Neutral Va_N (site 3 of 4) in YSc2N3 (No. 10) (cell size N_atoms = 24) was studied in PBEsol, where its mean outward displacement of first-shell atoms from the defect site equals 0.080 Å and its greatest distance moved by any host atom equals 0.111 Å. Within PBEsol, neutral Va_Zn in ordered Mg0.5Zn0.5GeO3 (No. 146) (cell size N_atoms = 40) is found to have a mean outward displacement of first-shell atoms from the defect site of 0.080 Å and a greatest distance moved by any host atom of 0.126 Å.